Calculations on AlNbO4 (I41md) with revPBE0 yield a theoretical band gap of 4.5 eV.

With GGA-PBEsol, we obtain for Al₆CuPt₂ (P3̄m1) an energy of formation of -0.6 eV/atom.